| Crystal | Symmetry | Case | Method | Remark | Zone-center transverse-optic mode frequency ω_TO [cm^-1] | experimental value |
|---|---|---|---|---|---|---|
| cubic CeO2 | - | - | revPBE | - | 240 | zone-centre TO phonon 283 cm⁻¹ (fluorite, ceramic, F1u mode, IR reflectivity fit) |
| zinc-blende MnS | - | - | B3LYP | - | 265 | - |
| cubic ZrO2 | Fm-3m | - | HSEsol | - | 271 | zone-centre TO phonon 354 cm⁻¹ (fluorite) |
| wulfenite (PbMoO4) | - | - | B3LYP | the highest polar mode's | 767 | - |
| lithium zirconium fluoride (Li2ZrF6) | P-31m, no. 162 | - | revPBE+D3 | the highest polar mode's | 476 | - |
| rock-salt AgF | Fm-3m | - | HSE06+D3 | - | 184 | zone-centre TO phonon 176 cm⁻¹ (low temperature) |
| zinc-blende GaN | F-43m | - | r²SCAN0 | - | 567 | zone-centre TO phonon 552 cm⁻¹ (cubic, 298 K, Raman scattering) |
| SiP2O7 | Pa-3 | - | DFT-PBE | the highest polar mode's | 1164 | - |
| scandium chromium oxide (Sc3CrO6) | R-3, no. 148 | - | HSEsol | the highest polar mode's | 655 | - |
| wurtzite AlN | P63mc, no. 186 | - | DFT-r2SCAN | the highest polar mode's | 680 | zone-centre TO phonon 672 cm⁻¹ (wurtzite, single crystal, E1) |
| monoclinic CuO | C2/c | - | r²SCAN+rVV10 | the highest polar mode's | 543 | - |
| rock-salt TmTe | Fm-3m, no. 225 | 4f electrons in the valence | r²SCAN+U | - | 107 | zone-centre TO phonon 115 cm⁻¹ (IR reflectivity) |
| geikielite (MgTiO3) | - | - | DFT-PBEsol | the highest polar mode's | 699 | - |
| α′-Ga2S3 | Cc, no. 9 | - | PBE0 | the highest polar mode's | 411 | Ga2S3 (γ, F-43m): zone-centre TO phonon 9.45 THz (298 K, infrared reflectivity) |
| sylvite (KCl) | - | - | revTPSS | - | 127 | zone-centre TO phonon 142 cm⁻¹ (infrared reflectivity oscillator fit) |
| rock-salt KBr | Fm-3m | - | PET-MAD, harmonic, on a structure that the potential relaxed and DFT didn't | - | 115 | zone-centre TO phonon 113 cm⁻¹ (infrared reflectivity oscillator fit) |
| CsCl-type CsI | - | - | DFT-PBE | - | 46.5 | zone-centre TO phonon 64.2 cm⁻¹ (CsCl type, infrared absorption) |
| corundum-type Mg4Ta2O9 | - | - | BLYP | the highest polar mode's | 721 | - |
| zinc-blende HgSe | - | - | MS2 | - | 113 | zone-centre TO phonon 130 cm⁻¹ |
| cesium silver bismuth bromide (Cs2AgBiBr6) | Fm-3m, no. 225 | - | DFT-r2SCAN | the highest polar mode's | 138 | - |
| magnesium silicide (Mg2Si) | Fm-3m, no. 225 | - | r²SCAN0 | - | 288 | zone-centre TO phonon 267 cm⁻¹ (fluorite, infrared-active F1u mode) |
| tetragonal BiOCl | - | - | HSE06+D3 | the highest polar mode's | 501 | - |
| rock-salt EuS | - | - | RPBE | - | 175 | zone-centre TO phonon 186.5 cm⁻¹ (cubic, 2 K, IR measurement) |
| cubic perovskite SrTiO3 | - | - | rVV10 | the highest polar mode's | 521 | - |
| zircon-type YVO4 | - | - | r²SCANh | the highest polar mode's | 832 | - |
| Ca(OH)2 | P-3m1 | - | DFT-r2SCAN | the highest polar mode's | 3804 | - |
| chalcopyrite ZnGeP2 | - | - | revPBE | the highest polar mode's | 366 | - |
| tetragonal KCuF3 | I4/mcm, no. 140 | - | revPBE | the highest polar mode's | 464 | - |
| cubic SrCl2 | - | - | r²SCAN+D4 | - | 144 | zone-centre TO phonon 147 cm⁻¹ (fluorite) |
| wolframite-type ZnWO4 | - | - | DFT-r2SCAN | the highest polar mode's | 860 | - |
| spinel ZnGa2O4 | - | - | r²SCAN+rVV10 | the highest polar mode's | 566 | - |
| tetragonal YPO4 | - | - | revPBE | the highest polar mode's | 996 | - |